Calculated properties

Mg$_{3}$Zn$_{3}$Se$_{4}$Te$_{2}$ [P3m1] was studied in hybrid DFT (HSE06), where its calculated bandgap energy equals 1.9 eV.
Within MACE-MPA-0 (machine-learned potential), Fe$_{3}$CoSi$_{4}$ [R3] (+2.4% equibiaxial strain in (0001)) is found to have a ΔE vs. the undeformed cell of 14.85 meV per atom and an average in-plane normal stress (+ tensile, − compressive) of 8.826 GPa.
Within rVV10, face-centered cubic Rn is found to have a bulk elastic modulus of 7 GPa.
Mo$_{15}$Sn$_{2}$Se$_{19}$ [R$\bar{3}$c] (-2% equibiaxial strain in (0001)) was studied in DFT (PBEsol) (remark: without LO-TO splitting), where its ω$_{max}$(Γ) equals 317 cm⁻¹.
When TiO2 (TiO2(B)) is measured, the band gap is 3.0 eV (n-type). Within GFN1-xTB (tight binding), TiO2 [I41/amd] is found to have a calculated bandgap energy of 3.2 eV.
Mn$_{3}$Ir$_{13}$ [Amm2] was studied in hybrid DFT (HSE06) (remark: not the ground state; doubtful), where its mean atomic volume equals 14 Å^3/atom.
Mo$_{3}$VS$_{8}$ [Pmm2] was studied in DFT (LDA) (remark: doubtful: it includes the strain energy of another functional's geometry), where its heat of formation equals -1.1 eV/atom.
ordered ScTe$_{0.5}$S$_{0.5}$ [P4/mmm] was studied in DFT (LDA), where its mean atomic volume equals 20 Å^3/atom.
CBr$_{3}$F [Pnma] (at 6 GPa) was studied in rVV10 (remark: doubtful), where its hole conductivity effective mass (directional harmonic mean) equals 1.419 m_0.
NaNbO$_{3}$ [P4mm] was studied in GLLB-SC (remark: doubtful), where its CBM effective mass equals 0.56 m_0.
Within MS-B86bl, Co$_{5}$Ru$_{4}$ [I4/mmm] is found to have a net magnetic moment μ of 1.2 μB/atom.
Within MACE-MPA-0 (machine-learned potential), SrCa$_{2}$CuSi$_{2}$O$_{8}$ [P$\bar{3}$m1] is found to have a lowest q = 0 optical phonon frequency ν$_{opt}$ (minus sign if imaginary) of -164.2 cm⁻¹.
Within DFT (r2SCAN), Ca$_{2}$GdIr [Cmcm] is found to have an electronic density of states near the Fermi level (within about 0.2 eV) of 0.594 states/eV per atom, a spin polarisation near the Fermi level of 17.70 % and a largest on-site spin moment of 7.074 Bohr magnetons.
Mg$_{2}$C$_{3}$ [Pnnm] (+2% equibiaxial strain in (001)) was studied in r2SCANh, where its calculated bandgap energy equals 2.3 eV.
B2 PbTe was studied in OFR2, where its electronic density of states near the Fermi level (within about 0.2 eV) equals 0.600 states/eV per atom and its average electron speed at the Fermi level equals 5.951 10⁵ m/s.
Zn6SSe2Te3 [Pm] (+3% biaxial strain in the (001) plane) was studied in DFT (PBEsol), where its mean atomic volume equals 25 Å^3/atom.
Within PBEsol+DMFT, Fe$_{4}$Pt$_{5}$Ni [P4/mmm] (at 3 GPa) is found to have a long-time d-shell moment in the paramagnet (maximum over sites) of 2.632 Bohr magnetons and a max. d-shell μ$_{inst}$ of 2.852 Bohr magnetons.
SrPdPt$_{2}$O$_{6}$ [Cmmm] was studied in M06-SX, where its calculated bandgap energy equals 2.3 eV.
Within WC, LiMgPtBi [F$\bar{4}$3m] is found to have a calculated bandgap energy of 0.0 eV.
Within HISS, Hf$_{3}$ZnO [Cmcm] is found to have an electronic density of states near the Fermi level (within about 0.2 eV) of 0.375 states/eV per atom.
HgScAlSe$_{2}$Te$_{2}$ [C2] was studied in hybrid DFT (HSE06), where its ρ$_{calc}$ equals 5.156 g cm⁻³, its mean NN distance equals 2.543 Å, its unit cell dimension a equals 8.384 Å, its cell parameter along the b axis equals 12.06 Å, its unit-cell parameter c equals 6.044 Å and its β angle of the conventional unit cell equals 133.7 °.
BaC2 [C2/c] was studied in DFT (r2SCAN), where its G$_{H}$ equals 8.94 GPa, its E$_{VRH}$ equals 25.01 GPa, its Voigt-Reuss-Hill Poisson ratio ν$_{VRH}$ equals 0.399, its polycrystalline P-wave velocity equals 3.724 km s⁻¹ and its shear sound speed (polycrystalline) equals 1.529 km s⁻¹.
MgLa2GeO6 [R-3] (-3% biaxial strain in the (0001) plane, other dimensions held) was studied in MACE-MPA-0 (machine-learned potential), where its ΔE vs. the undeformed cell equals 27.03 meV per atom and its average in-plane normal stress (+ tensile, − compressive) equals -12.88 GPa.
Within PET-OMat-S (machine-learned potential), Zr$_{3}$B$_{2}$ [P4/mbm] (remark: without LO-TO splitting) is found to have an ω$_{max}$(Γ) of 637 cm⁻¹.
Within DFT (PBEsol), Ga4GeSb2Se [I-42m] is found to have a bulk elastic modulus of 53 GPa.
R-phase NiTi [P$\bar{3}$] ((0001)-plane biaxial strain: +2%, cell clamped out of plane) was studied in DFT (r2SCAN), where its electronic density of states near the Fermi level (within about 0.4 eV) equals 1.132 states/eV per atom, its ΔE vs. the undeformed cell equals 11.55 meV per atom and its average in-plane normal stress (+ tensile, − compressive) equals 6.508 GPa.
Within DFT (r2SCAN), Ba$_{2}$IrPtO$_{6}$ [P$\bar{3}$m1] is found to have an electronic density of states near the Fermi level (within about 0.2 eV) of 0.909 states/eV per atom.
Within hybrid DFT (HSE06), LaNaRb2F6 [I4/m] is found to have a calculated lowest direct band-gap energy E$_{dir}$ of 8.632 eV.
C$_{10}$H$_{6}$Cl$_{2}$N$_{2}$S$_{2}$ [P$\bar{1}$] (at 2 GPa) was studied in MGGAC, where its hole conductivity effective mass (directional harmonic mean) equals 4.435 m_0.
Within hybrid DFT (HSE06), BaCaN4 [C2] (+4.5% shear strain between [001] and [010]) is found to have a calculated bandgap energy of 0.0 eV.
MnPd$_{4}$Ag [P$\bar{1}$] (lattice fixed to that of MnPd$_{4}$Cu) was studied in PBEsol+DMFT, where its calculated bandgap energy equals 0.0 eV.
Within DFT (LDA), Rb$_{2}$NaNF$_{6}$ [Fm$\bar{3}$m] is found to have a CBM effective mass of 1.37 m_0.